DFT results

Q: What does DFT-PBEsol give for GaN:Ca,Si (8.33 and 8.33 cat%, respectively), layered hexagonal structure with the layers fixed flat (Ga40Ca4Si4N48 SQS supercell, one configuration, coherent with wurtzite (0001) at +2% biaxial strain) (remark: not checked against measurements)?
A: The total energy difference with respect to the wurtzite-phase film is 418.0 meV per formula unit.

Task: estimate the DFT (r2SCAN) result for Ga on Si's site at the Si core of the 90° Shockley partial in SiC (F-43m) (Burgers vector 1/6⟨112⟩, line along ⟨110⟩, glide plane (111), core structure: glide set, with the double-period reconstruction, one defect per 12.3 Å of line) (remark: this method missed its lab check in Si).
Answer: defect–dislocation interaction energy, attraction counted as positive, Fermi energy 0.52 eV above the valence band edge 1.58 eV and defect–dislocation interaction energy, attraction counted as positive, Fermi energy 1.72 eV above the valence band edge 0.59 eV

Q: What does rev-vdW-DF2 give for the band of the bend of CH bonded to two C (mixed with the C-C stretch of CH bonded to two C; the 4th highest in wavenumber of 9 such; one mode per cell) at the reacting site after the step O-H* + SiPh(OMe)3 → O-SiPh(OMe)2* + MeOH on hydroxylated α-Al2O3(0001) (15.3 bridging OH/nm²) (simulation cell of 1.4 nm²) (remark: not checked against measurements; the product may have lower forms)?
A: The infrared band strength per cell for out-of-plane polarisation is 1.6 km/mol.

Q: What does rev-vdW-DF2 give for CH2OH(ads) → CHOH(ads) + H(ads) on RuAl(110) with mixed Al/Ru termination (remark: not checked against measurements)?
A: The ΔE of reaction with adsorbates at infinite separation is -0.58 eV.

Q: What does r2SCAN+rVV10 give for a boron adatom on aluminum (110)?
A: The shortest adatom–Al bond length at the saddle point of the hop with the lowest activation energy is 2.07 Å, the adatom z coordinate at the saddle point of the easiest hop, with the clean surface's topmost atom at z = 0 is 0.18 Å, the Bader charge at the transition state for the most favourable hop is -2.78 e and the magnitude of the adatom's Hirshfeld magnetic moment (spin only) at the easiest hop's transition state is 0.00 μB.

Task: estimate the DFT (r2SCAN) result for the Si_Zr-Ge_Zr complex in monoclinic ZrO2 (P21/c, no. 14) (charge 0, C1 symmetry, local vibrational mode: the highest of 2, mainly a stretch of O-Si) (remark: its lab check passed, but had no case like this).
Answer: ²⁸Si→³⁰Si isotope shift of the harmonic frequency for the defect's Si atom -5.9 cm⁻¹ and change in harmonic vibrational frequency on ¹⁸O labelling of one ¹⁶O lying 1.64 Å from the Si of the defect -36.2 cm⁻¹

Q: What does rev-vdW-DF2 on r2SCAN+rVV10 geometries give for one N2 molecule in Si44O66 model of amorphous SiOₓ with x = 1.5 (lowest-energy site in one cell, centered 3.02 Å from the nearest atom of the pristine glass, shortest contact N–O 2.94 Å) (remark: not checked against measurements; the glass is a bond-switching model)?
A: The dissolution energy (referenced to the free gas, negative if favorable) is -0.19 eV.

Q: What does PBE0-D3(BJ)//ωB97X-D3(BJ) give for the gas-phase dissociation CoCp(CO)(CNMe) → CoCp(CO) + CNMe (CNMe: methyl isocyanide) (remark: not checked against measurements; the double hybrid and the other functionals disagree)?
A: The bond dissociation energy at 0 K is 1.35 eV.

Task: estimate the DFT (r2SCAN) result for a Ga atom (bonded to 4 O; 3.03 Å from the defect) at interstitial H (charge -1; as a hydroxyl; nearest metals Ga at 2.5 Å, Zn at 2.5 Å, In at 3.0 Å, In at 3.0 Å and Ga at 3.0 Å) in a-In–Ga–Zn–O with cation ratio In:Ga:Zn = 1:3:6 (remark: such values missed their lab check; a learned potential made the glass; it may ionize in a larger cell; metals trap two of the electrons, and in HSE06 such forms are almost never as stable as charge +1).
Answer: NQCC C_Q for Ga-71 17.3 MHz and electric field gradient asymmetry parameter 0.71

Task: estimate the r2SCAN+rVV10 with HSE06 band edges result for a Ru_Al center in Al2SbAs (P-4m2, no. 115) (chemically ordered alloy).
Answer: E_ZPL (electron capture, initial charge +1) 0.78 eV, Franck-Condon shift dFC for capture of an electron by a center of charge +1 0.16 eV, average phonon energy for electron capture in charge state +1 27 meV, lower bound on the Huang–Rhys factor S for electron capture in charge state +1 6.0, classical electron capture barrier ΔEb (initial charge +1) 0.58 eV and luminescence band width at room temperature for capture of an electron by the defect with charge +1 0.23 eV

Q: What does r2SCAN+rVV10 give for originally adsorbate-free Si(100) with buckled dimer rows in p(2×2) order, with 0.8 S nm⁻² added by adsorption (cell area 1.18 nm²)?
A: The mean atoms-in-molecules (AIM) charge by Bader partitioning for added S with Si coordination number 2 is -1.26 e and the mean S-Si bond distance for added S coordinated to 2 Si is 2.169 Å.

Task: estimate the r2SCAN+rVV10 result for an F atom (in F6Mo; bonded to Mo, and to Ga of the surface; accepting an H bond from O; one of 2 alike) of reacted MoF6 (split into F5MoO (with O from the slab, on Ga) and F (on Ga)) on hydroxyl-terminated beta-Ga2O3 (010) surface carrying 5.8 OH/nm² at terminal sites and 5.8 OH/nm² at bridging sites (surface coverage 0.73 nm⁻²) (remark: other products may be lower).
Answer: internuclear distance of the fluorine-molybdenum bond 2.12 Å, r(F_ads–Ga_surf) 2.10 Å, H···A hydrogen-bond length (accepted from O) 1.86 Å and perpendicular height above the outermost heavy atom of the adsorbate-free substrate 0.4 Å

Q: What does HSE06 on r2SCAN geometries give for an O atom (bonded to 1 In, 1 Ga and 2 Zn; 2.60 Å from the defect) at an O vacancy holding one H (charge -1; as H on metal; the missing O was bonded to 1 In, 1 Ga and 2 Zn; nearest metals Ga at 1.7 Å, Zn at 1.9 Å, In at 2.1 Å, Zn at 2.2 Å and Zn at 3.4 Å) in amorphous InGaZnO4 cooled from the melt at 270 K/ps (remark: such values missed their lab check; a learned potential made the glass; metals trap two of the electrons, and in HSE06 such forms are almost never as stable as charge +1)?
A: The ¹⁷O QCC (C_Q) is 2.51 MHz.

Task: estimate the DFT (r2SCAN) result for a C_O center in baddeleyite-type HfO2 (4e Wyckoff site with mixed coordination by hafnium (3) and oxygen (1), ⟨d⟩ = 2.19 Å over all neighbours) (remark: this charge state isn't settled).
Answer: QTAIM charge of the C atom with the defect in the +6 charge state 2.34 e

Q: What does DFT (r2SCAN) give for an O atom (bonded to 2 In and 1 Ga; 3.64 Å from the defect) at interstitial H (charge -1; as H on metal; nearest metals Zn at 1.6 Å, In at 1.9 Å, In at 2.8 Å, Ga at 3.1 Å and In at 3.4 Å) in a-In–Ga–Zn–O with cation ratio In:Ga:Zn = 3:2:1 (remark: such values missed their lab check; a learned potential made the glass; usually not the lowest form at this charge; includes a lasting rearrangement of the glass)?
A: The ¹⁷O QCC (C_Q) is 4.98 MHz and the electric field gradient asymmetry parameter is 0.40.

Task: estimate the DFT (r2SCAN) result for Cl diffusion along the fcc-Ir (001) Σ5 twist grain boundary (remark: this method missed its lab check; may depend on the cell's width).
Answer: minimum activation energy over directions, referenced to bulk diffusion -0.70 eV and activation energy in the easiest direction minus the bulk value, plus the segregation energy -2.86 eV